- single Re atom on freestanding 1H-phase MoSe2 monolayer with both Se atoms removed from each of two neighbouring columns, adsorption configuration, supercell of 77 atoms excluding the adatom: r2SCAN+rVV10 E_HOMO vs. vacuum level on the side with the atom -5.30 eV, absolute LUMO level on the vacuum scale, atom side -4.71 eV
- single Cs atom on S-deficient freestanding monolayer GaS, one S atom removed from the top surface, relaxed adsorption geometry, approach from above, periodic sheet of 63 atoms: HSE06+rVV10 on r2SCAN+rVV10 geometries E_HOMO vs. vacuum level on the side with the atom -3.87 eV, absolute LUMO level on the vacuum scale, atom side -2.99 eV
- one Y adatom on free-standing 1L 1H-MoS2 with one substitutional Nb (Nb_Mo), adsorption configuration, supercell of 81 atoms excluding the adatom: r2SCAN+rVV10 E_HOMO vs. vacuum level on the side with the atom -3.97 eV, absolute LUMO level on the vacuum scale, atom side -3.73 eV
- one Ca atom on free-standing monolayer 1H-MoS2 with O in place of both S atoms of one column, where it lands, in a periodic sheet of 81 atoms: r2SCAN+rVV10 (remark: the spin state depends on the k-mesh) E_HOMO vs. vacuum level on the side with the atom -3.61 eV, absolute LUMO level on the vacuum scale, atom side -3.38 eV
- one Li adatom on freestanding perfect 1H-MoS2 monolayer with the in-plane lattice expanded by 6% biaxially, adsorption configuration, supercell of 81 atoms excluding the adatom: r2SCAN+rVV10 (remark: the spin state depends on the k-mesh) E_HOMO vs. vacuum level on the side with the atom -5.01 eV, absolute LUMO level on the vacuum scale, atom side -4.87 eV
- Zn adatom on free-standing 1L 1H-MoTe2 with one top-face Te atom exchanged for O, relaxed adsorption geometry, approach from above, periodic sheet of 63 atoms: HSE06+rVV10 on r2SCAN+rVV10 geometries E_HOMO vs. vacuum level on the side with the atom -5.38 eV, absolute LUMO level on the vacuum scale, atom side -3.95 eV
- one Na atom on free-standing pristine monolayer 1H-WSe2, at 4% biaxial tension, where it lands, in a periodic sheet of 81 atoms: HSE06+rVV10 on r2SCAN+rVV10 geometries (remark: the spin state depends on the k-mesh) E_HOMO vs. vacuum level on the side with the atom -3.82 eV, absolute LUMO level on the vacuum scale, atom side -3.55 eV
- Sc adatom on free-standing single-layer hexagonal BN with a four-atom vacancy (one N plus its three nearest neighbours) and 6 O-substituted rim atoms, adsorption configuration, supercell of 68 atoms excluding the adatom: r2SCAN+rVV10 E_HOMO vs. vacuum level on the side with the atom -2.51 eV, absolute LUMO level on the vacuum scale, atom side -1.29 eV